AsC$_{2}$Hf$_{4}$Sb (P$\bar{6}$m2) was studied in PBEsol, where its theoretical band gap equals 0.0 eV.
The (11$\bar{2}$0) face of C$_{2}$GaNb$_{4}$P (P$\bar{6}$m2) (t$_{film}$ = 8.0 Å) was studied in HSE06, where its theoretical band gap equals 0.0 eV.
Ag$_{2}$Cu$_{4}$Ni (R3m) was studied in HSEsol, where its theoretical band gap equals 0.0 eV.
A film with its surfaces parallel to the (10$\bar{1}$0) planes of AgSc$_{6}$Zr$_{2}$ (ca. 15 Å thick, in the ordered crystal's own setting, outermost Sc sites occupied by Hf) was studied in HSE06, where its theoretical band gap equals 0.0 eV.
A two-dimensional structure of At$_{2}$CLu$_{2}$ (P$\bar{3}$m1) (2-layer) was studied in HSE06+D3, where its theoretical band gap equals 0.7 eV.
Within HISS+SOC, IrNi$_{2}$Rh (I$\bar{4}$m2) is found to have a theoretical band gap of 0.0 eV.
Within LAK, a two-dimensional structure of As$_{2}$SeTe$_{2}$ (R$\bar{3}$m) (2-layer) is found to have a theoretical band gap of 0.8 eV. When bulk As2SeTe2 (amorphous) is measured, the optical gap is 1.2 eV (absorption gap extrapolated to 0 K).
Within r²SCAN+SOC, the (100) face of GeInMg$_{2}$Sr (I4mm) (t$_{film}$ = 4.5 Å) is found to have a theoretical band gap of 0.0 eV.
The (0001) face of Al$_{3}$Mo$_{2}$V$_{2}$ (R$\bar{3}$m) (t$_{film}$ = 12.3 Å) was studied in r2SCAN, where its theoretical band gap equals 0.0 eV.
A (11-20)-oriented surface of francium potassium iodide (FrKI2) (R-3m) (13.0-Å-thick slab) was studied in TPSS, where its theoretical band gap equals 3.6 eV.
CrPt7 (P-1) was studied in HSE06, where its theoretical band gap equals 0.0 eV.
Within vdW-DF-cx, a film with its surfaces parallel to the (11$\bar{2}$0) planes of AlCaCu$_{2}$ (thickness t ≈ 10 Å) is found to have a theoretical band gap of 0.0 eV.
PtSnTe (Pca2$_{1}$) was studied in BEEF-vdW, where its theoretical band gap equals 0.0 eV.
The (010) surface of PbCd3S4 (Cm) (10.5 Å film) was studied in LDA, where its theoretical band gap equals 1.3 eV.
CaLa4N4 (I4/m) was studied in r2SCAN, where its theoretical band gap equals 0.0 eV.
Within r²SCAN+rVV10, CsBr$_{3}$ (cesium tribromide) (Pnma) is found to have a theoretical band gap of 2.4 eV.
CoPtZn2 (Fm-3m) was studied in HSE03, where its theoretical band gap equals 0.0 eV.
ordered CsPbI$_{1.75}$Cl$_{1.25}$ (Pm) was studied in r²SCAN0, where its theoretical band gap equals 4.2 eV.
The (001) surface of Ta10W (C2/m) (12.3 Å film) was studied in r²SCAN+D3(BJ)-ATM, where its theoretical band gap equals 0.0 eV.
Within r²SCAN+D4, a two-dimensional structure of Al$_{2}$S$_{2}$Se (C2/m) (4-layer) is found to have a theoretical band gap of 2.6 eV.
The (100) face of MnV$_{10}$ (C2/m) (t$_{film}$ = 20.6 Å) was studied in r2SCAN, where its theoretical band gap equals 0.0 eV.
Na2TiNi2S4 (C2/m) was studied in HSE06, where its theoretical band gap equals 0.0 eV.
Within LDA, YBiNb2O8 (I-4) is found to have a theoretical band gap of 2.7 eV.
ordered Hf$_{0.5}$Zr$_{0.5}$PdGe (Cm) was studied in r2SCAN, where its theoretical band gap equals 0.0 eV.
The (100) face of Al$_{3}$Ni$_{5}$ (Pbam) (t$_{film}$ = 9.9 Å) was studied in HSE06, where its theoretical band gap equals 0.0 eV.
Within r2SCAN, the (100) face of AsCaK (P4/nmm) (t$_{film}$ = 5.1 Å) is found to have a theoretical band gap of 0.9 eV.
Within optPBE-vdW, the (010) face of Nb$_{3}$Ru (Immm) (t$_{film}$ = 9.0 Å) is found to have a theoretical band gap of 0.0 eV.
The (100) face of Ir$_{2}$La$_{2}$Ni (Immm) (t$_{film}$ = 8.5 Å) was studied in r²SCAN+rVV10, where its theoretical band gap equals 0.0 eV.
The (010) face of Ca$_{5}$Se$_{6}$Sr (C2/m) (t$_{film}$ = 18.9 Å) was studied in HISS, where its theoretical band gap equals 3.0 eV.
The (11$\bar{2}$0) face of CoCsF$_{3}$ (P6$_{3}$/mmc) (t$_{film}$ = 6.2 Å) was studied in PBEsol, where its theoretical band gap equals 0.0 eV.
ordered Ag$_{2}$CdSi$_{0.5}$Ge$_{0.5}$S$_{2}$Se$_{2}$ (Amm2) was studied in B3LYP, where its theoretical band gap equals 1.6 eV.
The (010) face of K$_{2}$Li$_{2}$S$_{4}$Th (C2/m) (t$_{film}$ = 4.1 Å) was studied in GAM, where its theoretical band gap equals 2.5 eV.